Calculated properties

1. amorphous Ga-Zn oxide (Ga:Zn = 1:1), O atom (bonded to 1 Ga and 2 Zn at 1.88 to 1.92 Å), defect-free, quenched sample 6: r²SCAN with semicore states (remark: such values missed their lab check; a learned potential made the glass) quadrupole coupling C_Q of ¹⁷O 4.35 MHz
2. amorphous indium gallium zinc oxide with an atomic ratio of In:Ga:Zn = 2:3:1, O atom (bonded to 2 In and 1 Ga; 1.80 Å from the defect) at interstitial H (charge +1; as a hydroxyl; nearest metals Ga at 2.5 Å, In at 2.7 Å, In at 2.9 Å, Zn at 3.1 Å and Ga at 3.1 Å): LAK on r²SCAN geometries (remark: such values missed their lab check; a learned potential made the glass; the sign means little, as η is near 1) quadrupole coupling C_Q of ¹⁷O -3.71 MHz
3. indium zinc oxide (amorphous, 2 In per 1 Zn), O atom (bonded to 3 In and 1 Zn at 1.96 to 2.23 Å), defect-free, melt-quenched sample 5: LAK on r²SCAN geometries (remark: such values missed their lab check; a learned potential made the glass) quadrupole coupling C_Q of ¹⁷O 2.67 MHz
4. gallium zinc oxide (amorphous, 2 Ga per 1 Zn), O atom (bonded to 3 Ga; 3.95 Å from the defect) at an O vacancy holding two H (charge +2; as one H on metal and a hydroxyl; the missing O was bonded to 2 Ga and 1 Zn; nearest metals Zn at 1.7 Å, Ga at 1.8 Å, Ga at 3.1 Å, Ga at 3.3 Å and Ga at 3.3 Å): HSE06 on r²SCAN geometries (remark: such values missed their lab check; a learned potential made the glass; includes a lasting rearrangement of the glass) quadrupole coupling C_Q of ¹⁷O 5.42 MHz